First-principles data

the reaction Rh(CO)* → Rh* + CO* on Rh(111) precovered with 9.9 AlCl per nm², 1.01 nm² cell | rev-vdW-DF2 | Rh-C separation at the saddle point for the dissociating bond: 2.69 Å | magnitude of the imaginary vibrational wavenumber at the saddle point, slab kept rigid: 128 cm⁻¹ | Q$_{ads}$^TS (Bader, net): -1.05 e | zero-point energy correction to the forward activation energy: -0.07 eV